Computed values

Formula  Case  Method  Interatomic distance between bonded Cl and Mo atoms [Å]  Vertical position with respect to the top non-H surface atom prior to adsorption [Å]
silanol-terminated SiO2 (α-cristobalite, (101) face) with 4.9 single ≡Si–OH sites per nm²  Cl atom (bonded to Mo) of intact adsorbed MoCl5, coverage 0.61 per nm²  r2SCAN+rVV10  2.22  4.0